B3LYP-D4/C-PCM run on the third transition state in the aqueous cleavage of the B-O bond of B(OH)2-OSi(OH)3 (a cluster model of borosilicate glass) by HF, no further explicit waters, etchant at 1 mol/L, associative path; at this point: B-O breaks and H transfer finished: B-O distance (bond to the leaving group) = 1.594 Å, magnitude of the imaginary frequency = 1509 cm-1
transition-state theory on RPBE with PBEsol's prefactor run on isolated Ag adatom at the B-type step (triangular microfacet) on Pd(111) (remark: the same calculation in r2SCAN+rVV10 missed its lab check on barriers; the slab's magnetism may be an artefact) finished: rate per path of hopping along the step's foot (25 °C) = 2.1e+07 s⁻¹, rate per path of hopping along the step's foot (100 °C) = 2.1e+08 s⁻¹, rate per path of hopping along the step's foot (250 °C) = 2.7e+09 s⁻¹, rate per path of hopping along the step's foot (400 °C) = 1.2e+10 s⁻¹
LAK on r²SCAN geometries run on non-crystalline In-Ga oxide of metal composition In:Ga = 1:5, O atom (bonded to 2 In and 1 Ga; 2.92 Å from the defect) at an O vacancy (charge 0; the missing O was bonded to 2 In and 2 Ga; nearest metals Ga at 1.0 Å, Ga at 2.2 Å, In at 2.2 Å, In at 2.8 Å and Ga at 3.2 Å) (remark: such values missed their lab check; a learned potential made the glass) finished: quadrupole coupling C_Q of ¹⁷O = 3.66 MHz
transition-state theory on r²SCAN+rVV10 run on Ge/Si(001)-2×1 with its top layer made of Ge and nothing else adsorbed, reaction BCl* → B* + Cl* (decomposition of an adsorbed fragment; the group's Cl moves to a surface Ge atom that is two bonds from its site) bridging the two atoms of one dimer (Ge and Ge), lateral cell size 2.36 nm² (remark: this method missed its lab check on barriers; a state with two lone dangling bonds may have a lower, spin-polarized form; the reference surface isn't in its lowest form) finished: log10 of the rate constant of crossing the barrier in s⁻¹ (400 °C) = 1.5, log10 of the rate constant of crossing the barrier in s⁻¹ (600 °C) = 3.9, log10 of the rate constant of crossing the barrier in s⁻¹ (800 °C) = 5.5, log10 of the rate constant of crossing the barrier in s⁻¹ (1000 °C) = 6.5
optB86b-vdW on r²SCAN geometries run on trigonal divanadium nitride [P-31m, No. 162], point defect Mn_N, lowest-energy inequivalent site (remark: not checked against measurements) finished: solution energy (against bulk Mn and N2) = 5.77 eV
rev-vdW-DF2 run on outward diffusion of O at the Sc-terminated ScSi(010) surface, axes c < a < b, 1.7 O atoms/nm², from its most stable site 2.15 to 4.3 Å deep to that up to 2.15 Å deep (remark: not checked against measurements; run without spin, though it may be magnetic) finished: overall barrier (without zero-point energy) = 1.14 eV, zero-point correction to the barrier = -0.01 eV, rate prefactor (300 °C) = 5.9e+12 s⁻¹
HSE06 on r²SCAN+rVV10 geometries run on Sr4Ti3O10:Ba (Ruddlesden-Popper structure, 4 Ba in place of Sr per 2 f.u.), lowest-energy ordering among those sampled, stress-free cell, SG Fmm2 (remark: not checked against measurements) finished: calculated band gap = 3.4 eV
r2SCAN run on hexagonal CoSn [P6/mmm, No. 191], CoSn structure, sheared on the (0001) plane in the [-12-10] direction, all other stresses zero (remark: run without spin, though a magnetic state lies lower at the highest stress) finished: lowest phonon frequency (over a small supercell's wavevectors without the translations, negative if imaginary, at 21% shear strain) = 0.79 THz
r²SCAN-D4//ωB97X-D3(BJ) run on gas-phase formation of SiF2I2 and HF from SiF3I and HI by protonolysis (remark: the same calculation in ωB97M-V missed its lab check on activation energies) finished: activation enthalpy at 298 K (from separated reactants, singlet path) = 163.1 kJ/mol
ωB97M-V/SMD//B3LYP-D4 run on rupture of the Al-N linkage in the Al(NH2)2(NH3)-NHAl(NH2)2(NH3) cluster (a model of AlN) by H2O2 with its O-O bond intact, in water, 1 M etchant, 3 more waters treated explicitly, bond from the metal to the incoming group forms first (remark: this method missed its lab check; the metal has fewer neighbors than in many solids, so may react far more easily than its film; the metal may hold too few waters; ωB97M-V's barriers on metals are below measured ones; forms with a further bridge, which can be much lower, were left out) finished: Gibbs energy barrier at 25 °C (largest rise from the reactants or any minimum reached first, even off the path) = 53.1 kJ/mol, log10 of the Eyring rate per bond in s⁻¹ (25 °C, 1 mol/L of etchant) = 3.5
PBE0-D3(BJ)/SMD//B3LYP-D4 with 12 explicit outer waters run on the aqueous half-reaction [PtCl(OH)5]²⁻ + 2 H⁺ + 2 e⁻ ⇌ [PtCl(OH)3]²⁻ + 2 H2O (remark: the method's mean absolute error on like measurements is 0.19 V) finished: standard reduction potential vs SHE = 0.89 V
ωB97M-V/SMD//B3LYP-D4 run on Si–Ge bond oxidation in SiH2(GeH3)-GeH3 (SiGe model cluster) by aqueous HO2⁻, 4 additional explicit water molecules, 1 M etchant, stepwise oxidation (remark: this method missed its lab check; the change with temperature is unreliable; ωB97M-V's barriers for Ge and SiGe are far above those from measured etch rates) finished: Gibbs energy barrier at 80 °C (largest rise from the reactants or any minimum reached first) = 59.2 kJ/mol, log10 of the Eyring rate per bond in s⁻¹ (80 °C, 1 mol/L of etchant) = 4.1
HISS run on Sn on Ga's site near the interface of amorphous SiO2 on β-Ga2O3(-201), site 2.6 Å deep in the β-Ga2O3 layer from interface 1 (remark: one site in one model; shallow levels aren't counted) finished: stable charge across the gap of β-Ga2O3 = 1 e
LDA run on yttrium and chlorine co-doped monoclinic ZrO2 (P21/c) with cation-site and anion-site dopant fractions of 3.12% and 1.56% respectively, σ = 0, single SQS configuration, Zr31YO63Cl (remark: not checked against measurements) finished: energy relative to the polar Pca21 phase = -43.4 meV per formula unit
PW6B95-D3(BJ)//ωB97X-D3(BJ) run on gas-phase formation of AlH(CH3CH2O)(CH3) and CH4 from AlH(CH3)2 and CH3CH2OH by protonolysis (remark: the same calculation in ωB97M-V missed its lab check on activation energies) finished: activation enthalpy at 298 K (from separated reactants, singlet path) = -22.8 kJ/mol
r²SCAN+rVV10//rev-vdW-DF2 run on the reaction Ru(C2H5)Cl(CO)3* + H* → RuCl(CO)3* + C2H6* on Al/Ru-terminated RuAl(110) (remark: the same calculation in rev-vdW-DF2 missed its lab check; a ligand is bound by another atom than usual; the energy of spin polarization is rev-vdW-DF2's; may be too high, as its change with spin is borrowed; the slab's lower magnetic state isn't used) finished: activation barrier from the separately adsorbed reactants = 2.34 eV